DFT results

## Mn3CuAu2Sn2 (Amm2)
MACE-MPA-0 (machine-learned potential) results
remark: doubtful: the cell and its end members may not have kept one structure
ΔH_mix relative to Mn3Cu3Sn2 (Amm2) and Mn3Au3Sn2 (Amm2): -0.246 meV/atom